| Crystal | Theory | Result |
|---|---|---|
| orthorhombic Sr₂Nb₂O₇(010)/cubic Ge(110), fit 2 | r2SCAN+rVV10 with HSE06 band edges | valence-band edge of Sr₂Nb₂O₇ above that of Ge -4.06 eV; conduction-band edge of Sr₂Nb₂O₇ above that of Ge -0.683 eV |
| tetragonal MgF₂(100)/tetragonal Si₃Ge(112) [diamond structure (110)] | r2SCAN+rVV10 with HSE06 band edges | valence-band edge of MgF₂ above that of Si₃Ge -6.85 eV; conduction-band edge of MgF₂ above that of Si₃Ge 1.96 eV |
| hexagonal CuScO₂(112̄0)/tetragonal SrHCl(001) | r2SCAN+rVV10 with HSE06 band edges | valence-band edge of CuScO₂ above that of SrHCl 1.66 eV; conduction-band edge of CuScO₂ above that of SrHCl 0.267 eV |
| tetragonal Bi₂OS₂(001)/tetragonal Ba₂SnO₄(001) | r2SCAN+rVV10 with HSE06 band edges | valence-band edge of Bi₂OS₂ above that of Ba₂SnO₄ 1.39 eV; conduction-band edge of Bi₂OS₂ above that of Ba₂SnO₄ -2.09 eV |
| tetragonal InGaP₂(100) [zincblende (110)]/tetragonal BiOI(001), fit 2 | r2SCAN+rVV10 with HSE06 band edges | valence-band edge of InGaP₂ above that of BiOI 1.81 eV; conduction-band edge of InGaP₂ above that of BiOI 1.58 eV |
| cubic Sc₄C₃(100)/cubic LaAlO₃(100), fit 2 | r2SCAN+rVV10 with HSE06 band edges | valence-band edge of Sc₄C₃ above that of LaAlO₃ 3.84 eV; conduction-band edge of Sc₄C₃ above that of LaAlO₃ -0.0621 eV |
| cubic Xe(110)/cubic ScNiBi(110) | r2SCAN+rVV10 with HSE06 band edges | valence-band edge of Xe above that of ScNiBi -5.22 eV; conduction-band edge of Xe above that of ScNiBi 1.55 eV |
| F-43m BAs(110) on Pnma SrCaSn(100) | r2SCAN+rVV10 with HSE06 band edges | valence-band edge of BAs above that of SrCaSn -0.714 eV; conduction-band edge of BAs above that of SrCaSn 0.421 eV |